Calculated properties

formula; theory; remark; density [g/cm³]
a-Zr-Ti-O (cation ratio Zr:Ti = 55:45); r2SCAN+rVV10; a learned potential made the glass; 4.86
amorphous aluminum yttrium silicon oxide (Al0.45Y0.3Si0.25O1.625); r2SCAN+rVV10; a learned potential made the glass; 3.63